monoclinic thorium tantalum oxide ThTa2O7 (C2/m), N replacing O (site 1 of 7), 1 in 28 by DD-RSH-CAM => calculated widest gap near the Fermi level 3.789 eV, calculated gap between filled and empty levels 3.789 eV, net spin moment of the cell 1 μB, largest spin moment on one atom 0.715 μB
monoclinic lanthanum bismuth indium oxide La3BiIn4O12 (Pm) by SevenNet-0 (machine-learned potential) => formation energy -2.26 eV/atom